{"compound": "La2Pd4AlSi3", "space_group": "P-4m2", "method": "DFT-r2SCAN", "unscreened plasma energy of free electrons [eV]": 4.20, "least unscreened plasma energy over polarisations [eV]": 2.61, "lowest plasmon [eV]": 14.32, "plasmonic quality −ε1/ε2 at 633 nm": 0.14, "sunlight absorbed by an opaque piece [%]": 40, "daylight through a 10 nm film [%]": 35}
{"compound": "rhombohedral Y3AlO6", "space_group": "No. 148", "method": "r²SCAN shifted to the HSE06 gap", "onset of direct absorption at 1 per μm [eV]": 6.64, "computed onset above band gap [eV]": 0.27, "onset of direct absorption at 10 per μm [eV]": 6.78, "direct absorption at 589 nm [per μm]": 0.00, "efficiency of an ideal solar cell 0.5 μm thick by direct absorption [%]": 0.0}
{"compound": "Nb14MoIn", "space_group": "P4/mmm", "method": "DFT-r2SCAN", "formation energy [eV per atom]": 0.0}
{"compound": "monoclinic PtBi5", "space_group": "No. 8", "method": "r²SCAN+rVV10", "nearest neighbours (Pt–Bi) [Å]": 2.77, "nearest neighbours (Bi–Bi) [Å]": 3.06}
{"compound": "orthorhombic CrIr3", "space_group": "No. 59", "method": "DFT-r2SCAN", "mean Bader basin volume (Cr) [Å³]": 8.8, "mean Bader basin volume (Ir) [Å³]": 15.4}
{"compound": "orthorhombic Sc5Ga2As2", "space_group": "No. 64", "method": "DFT-r2SCAN", "formation energy [eV per atom]": -1.1}
{"compound": "monoclinic Ag2CoV2Se6", "space_group": "No. 12", "method": "DFT-r2SCAN", "mean Bader charge (Ag) [e]": 0.30, "mean Bader charge (Co) [e]": 0.60, "mean Bader charge (V) [e]": 1.40, "mean Bader charge (Se) [e]": -0.67}
{"compound": "monoclinic K2PbNiO4", "space_group": "No. 5", "method": "DFT-HSE06", "computed least direct gap [eV]": 1.86, "computed band gap with spin-orbit coupling [eV]": 1.77}
{"compound": "orthorhombic Eu2BiVO6", "space_group": "No. 36", "method": "DFT-r2SCAN", "energy above hull [meV/atom]": 52, "cohesive energy [eV/atom]": 5.52, "density [g/cm³]": 7.00, "formation energy with spin-orbit coupling [eV/atom]": -2.643}
{"compound": "orthorhombic CaPd2Au10", "space_group": "No. 69", "method": "DFT-r2SCAN", "field gradient Vzz (Ca) [×10²¹ V/m²]": 1.10, "field gradient's asymmetry (Ca)": 0.91, "quadrupole coupling size (Ca) [MHz]": 1.09, "highest NQR line (Ca) [MHz]": 0.212, "field gradient Vzz (Pd) [×10²¹ V/m²]": -5.43, "field gradient's asymmetry (Pd)": 0.49}
{"compound": "rhombohedral KTl(BH4)2", "space_group": "No. 166", "method": "r²SCAN shifted to the HSE06 gap + spin-orbit coupling", "refractive index at 589 nm (across c)": 1.76, "refractive index at 589 nm (along c)": 1.75}
{"compound": "ScNiSi2", "space_group": "Immm", "method": "DFT-r2SCAN", "formation energy [eV per atom]": -0.7}